Calculated properties

Ir5Pd(10-10) (P-3m1), 9.4 Å film / r2SCAN meta-GGA / surface energy per unit area 2.77 J/m²
AlB7N4P4 (Cm) / MACE-MPA-0 (machine-learned potential) (remark: doubtful: it includes the strain energy of another functional's geometry) / formation energy -0.32 eV/atom
Cd4HgZnTe6 (Cm), neutral Zn-on-Te antisite (site 5 of 6), 36-atom cell, from the pure elements / BLYP (remark: doubtful: it includes the strain energy of another functional's geometry) / formation enthalpy 1.73 eV
Sc3RhPt3 (R-3), Pd_Rh (14-fold site), 1 in 4 / r²SCAN+rVV10 / energy of substitution -0.31 eV
Ta2Zn3Al3 (Pmmm), neutral Zn_Al (site 2 of 3), 32-atom cell / HSE06 hybrid DFT / DOS within ~0.4 eV of EF 0.220 states/eV per atom
LiBaBi (P6_3/mmc) / HSE06 hybrid DFT / calculated largest energy gap near the Fermi level 1.134 eV / calculated energy of the lowest unoccupied state relative to the highest occupied state 1.134 eV
HgZn2S3, (11-20) film, about 8 Å thick (on the ordered crystal's own axes) / HSEsol / calculated E_gap 2.65 eV
K2SCl6 (Fm-3m) / DFT (PBEsol) / ε∞ (isotropic average) 3.899 / long-wavelength index of refraction (isotropic average) 1.975 / refractive index difference ne − no 0.000
V2Fe3Al (P4/mmm) / r2SCAN meta-GGA / calculated E_gap 0.00 eV
Ni2In-type FeNiGe / N12 (remark: not the ground state) / net magnetization 0.71 μB/atom
lutetium pyrosilicate(010) (P2_1/c), 5.3 Å film / r2SCAN meta-GGA / VBM depth below vacuum 6.68 eV
CsCoS2 (Immm), Sb_S (site 1 of 2), 1 in 16 / PBEsol+DMFT / largest persistent d-electron local moment in the paramagnet 0.799 μ_B / largest instantaneous d-electron local moment 1.705 μ_B
GdVO4 (I41/a) / r2SCAN meta-GGA / net magnetization 1.17 μB/atom
MgZrPdCu (F-43m), neutral Pd_Mg, 32-atom cell / r2SCAN meta-GGA / mean radial shift ⟨Δr⟩ of the defect's first neighbours (negative if inward) 0.060 Å / maximum displacement of a host atom from its unrelaxed position 0.095 Å
La2Pt2Ge3 (P2_1/m) / HISS / DOS within ~0.4 eV of EF 0.287 states/eV per atom
Sc2ZnGa, (110) film, about 9 Å thick, with Au for the outermost Ga / r2SCAN meta-GGA / electron work function 3.83 eV
TiMoC (R3m), Ta_Mo (site 2 of 2), 1 in 8 / DFT (PBEsol) / DOS within ~0.4 eV of EF 0.766 states/eV per atom
ordered W0.25Mo0.75SeTe, neutral Mo_Se (site 3 of 4) in a sheet, 72-atom cell / rMS-RPBEl (remark: doubtful) / CBM depth below vacuum 4.28 eV
LiScAs2O7 (C2), S substituting for O (site 1 of 4), 1 in 21 / r2SCAN meta-GGA / calculated largest energy gap near the Fermi level 3.987 eV / calculated energy of the lowest unoccupied state relative to the highest occupied state 3.987 eV
Al6AsSb5 (Cm), neutral As_Al (site 5 of 6), 48-atom cell / MN15 / calculated largest energy gap near the Fermi level 2.420 eV / calculated energy of the lowest unoccupied state relative to the highest occupied state 2.420 eV
V2WSiGe5 (P1) / MACE-MPA-0 (machine-learned potential) / transverse sound velocity vt of the polycrystalline aggregate 3.708 km s⁻¹ / Debye temperature from elastic constants 501.1 K
Co3Ni4 (I4/mmm), Ag substituting for Ni (site 2 of 2), 25% Ag / BLYP / DOS within ~0.4 eV of EF 1.132 states/eV per atom / spin polarization around the Fermi energy -69.12 % / net spin magnetic moment per cell 6.821 μ_B / highest spin moment of any atom 1.684 μ_B
CsNa2Bi (Pmmn), neutral Na vacancy, 32-atom cell, from the pure elements / HSE06 hybrid DFT (remark: doubtful: it includes the strain energy of another functional's geometry) / formation enthalpy 1.34 eV
YPdGa2Al4 (P4/mmm), neutral Y_i, 32-atom cell / r2SCAN meta-GGA / maximum displacement of a host atom from its unrelaxed position 0.238 Å